Computed values

When the third transition state in the aqueous cleavage of the Si-Si bond of SiF-Si at a corner of a ten-atom cage cut from silicon and capped with H, as on a (111) face (a cluster model of silicon) by HF2⁻ (3 further explicit waters, etchant at 1 mol/L, associative path; at this point: 2 H transfers) is calculated with ωB97M-V/SMD//B3LYP-D4, the Si(central)–Si(leaving) Wiberg index is 0.03, the partial charge on the central Si from IAO population analysis is 1.15 e and the IAO charge q(Si) of the leaving atom is -0.04 e.
When the cleavage of adsorbed SiH₂SiH₂ into 2 surface-bound SiH₂ fragments on the silicon-terminated (011) surface of PtSi (unit cell with b < a < c) is calculated with r2SCAN+rVV10//rev-vdW-DF2 (remark: not checked against measurements), the energy change of the surface reaction, each species adsorbed on its own is 0.48 eV.